We ran DFT (r2SCAN) on an isolated 3.9 nm thick (100) slab of PtAl (P2_13) (32 atomic layers, both faces Al/Pt-terminated and cut 0.92 Å above the next Al/Pt layer, 300 K, current along the more conductive in-plane <100> axis, by projection on atomic spheres) and found that its ballistic conductance projected onto layer 31 from the top (Al + Pt), normalized to the total is 6.9 % and its ballistic conductance projected onto layer 32 from the top (Al + Pt), normalized to the total is 6.5 %. When an isolated 0.62 nm thick (110) slab of CoSi (P2_13) (12 atomic layers, both faces Si-terminated and cut 0.58 Å above the next Co/Si layer, with 3.7 N atoms/nm² adsorbed in an ordered layer on the top face, 300 K, current along [001], by projection on atomic spheres) is calculated with DFT (r2SCAN) (remark: magnetic here, unlike the bulk, perhaps spuriously; functionals differ widely on its moments; the adsorbed layer is unstable against desorbing as molecules), the ballistic conductance projected onto layer 12 from the top (Si), normalised to the total is 3.5 %.